At the r2SCAN meta-GGA level, the V_Al-F_O complex in α-Al2O3 (charge -2, atom: F with 3 Al at 1.87 to 2.09 Å, part of the defect) shows a ground-state Bader charge of F of -0.92 e.
According to r2SCAN on r2SCAN+rVV10 geometries, an F atom (in C2F3O2; bonded to C; one of 3 alike) of the adsorbed product of the step OH* + CF3COOH → O2CCF3* + H2O on (101)-oriented α-cristobalite SiO2 with a single-silanol surface concentration of 4.9 × 10¹⁴ cm⁻² (at a coverage of 0.61/nm²) (remark: the product may have lower forms) has a ground-state Bader charge of F of -0.66 e, a final-state Bader charge of F, including the core-hole charge of 0.08 e, a ΔN_Bader of the adsorbate (core-hole state minus ground state, overestimates charge transfer) of 0.06 and a full span of initial-state F 1s XPS shifts within the set of like atoms (highest − lowest) of 0.07 eV.